crystal & case & functional & remark & result \\
\hline
dissociation of adsorbed RuCl2(CO)3 into adsorbed RuCl(CO)3 and Cl on Si-precovered Ru(0001) (11.8 Si atoms per nm²) & 1.02 nm² of surface per periodic cell & optB88-vdW//rev-vdW-DF2 & the same calculation in rev-vdW-DF2 missed its lab check on clean surfaces' barriers; the layer has a lower arrangement that the search missed; an earlier saddle may be higher & energy of the transition state relative to the gas-phase reactant -3.30 eV; energy of the transition state less that on the clean surface, both relative to the gas 1.41 eV \\
the reaction RhF6* → RhF5* + F* on Rh(111) precovered with 6.0 CH3 per nm² & 1.01 nm² cell & r²SCAN+rVV10//rev-vdW-DF2 & the same calculation in rev-vdW-DF2 missed its lab check on clean surfaces' barriers; the search may have missed a lower arrangement of the layer; any barrier to entering the layer is left out; the slab's lower magnetic state isn't used & energy of the transition state relative to the gas-phase reactant -5.12 eV \\
H loss from adsorbed (CH3)3CNH2 to give CH3C(CH2)(CH3)NH2* and H* on Ir(111) after preadsorption of 1.9 C5H5 per nm² & 1.61 nm² of surface per periodic cell & rev-vdW-DF2 & this method missed its lab check on clean surfaces' barriers; the layer has a lower arrangement that the search missed; any barrier to entering the layer is left out & energy of the transition state relative to the gas-phase reactant -0.46 eV \\
bond-breaking step Mo(CH2CHCH2)4* → Mo(CH2CHCH2)3(CH2CHCH)* + H* on hydrogen-precovered molybdenum (110), 11.4 H nm⁻² & 1.75 nm² of surface per periodic cell & r²SCAN+rVV10//rev-vdW-DF2 & the same calculation in rev-vdW-DF2 missed its lab check on clean surfaces' barriers; any barrier to entering the layer is left out & energy of the transition state relative to the gas-phase reactant -1.67 eV \\